| Formula | Space group | Case | Theory | Remark | Result |
|---|---|---|---|---|---|
| ordered Hg0.75Zn0.25Te | No. 6 | - | r²SCAN | - | atomic volume 33.7 Å3/atom |
| inverse perovskite BaF3Li | - | - | r²SCAN | - | atomic volume 12.6 Å3/atom |
| S4Se2Sn2Zr | No. 8 | +1.5% biaxial strain in the (010) plane, other dimensions held | GLLB-SC | - | computed E_g^dir 1.679 eV |
| CaPdH4 | Immm | - | GGA-PBEsol | - | atomic volume 10.3 Å3/atom |
| AsK4Na2Sb | No. 187 | - | HSE | - | minimum optical phonon frequency ω_min at the Γ point (imaginary modes negative) 47.83 cm^-1 |
| Ba2O6RuTa | No. 225 | - | r²SCAN | - | minimum optical phonon frequency ω_min at the Γ point (imaginary modes negative) 123.4 cm^-1 |
| AlAsGa2N2 | No. 156 | at 2 GPa | r²SCAN | - | minimum optical phonon frequency ω_min at the Γ point (imaginary modes negative) 45.57 cm^-1 |
| CaSb2 | P21/m | - | HSE | - | formation energy per atom -0.68 eV per atom |
| Cs4RbAgO2Te | P4/mmm | - | r²SCAN | - | electron effective mass 0.53 m0 |
| ordered In0.5Ga0.5S | No. 140 | - | r²SCAN+rVV10 | - | formation energy per atom -0.77 eV per atom |
| Fe2LaLuO6 | No. 155 | - | HSE | doubtful: it includes the strain energy of another functional's geometry | energy relative to the composition-weighted average of LaFeO3 and LuFeO3 in their R-3c forms 13.02 meV per atom |
| Co2Fe2NiPt | No. 123 | - | EAM (force field) | - | bulk modulus B_0 193 GPa |
| AlAuTe4Zn2 | No. 121 | - | PET-OMat-S (machine-learned potential) | - | G_VRH 19.40 GPa; modulus of elasticity (Hill average) 50.84 GPa; C11 61.62 GPa; C12 36.79 GPa; C13 36.60 GPa; C33 59.07 GPa |
| P4SrZn2 | No. 139 | - | PET-MAD-S 1.6 (machine-learned potential) | - | minimum optical phonon frequency ω_min at the Γ point (imaginary modes negative) -252.5 cm^-1 |
| GeLi2SSe2 | No. 44 | - | r²SCAN | - | formation energy per atom -0.91 eV per atom |
| BHfSTi | No. 186 | - | MACE-MPA-0 (machine-learned potential) | - | C44 104.8 GPa; Poisson's ratio ν_H in the Hill approximation 0.231; longitudinal acoustic velocity (polycrystalline average) 6.003 km s⁻¹; polycrystalline transverse sound velocity 3.552 km s⁻¹; θ_D from the mean sound velocity 479.1 K |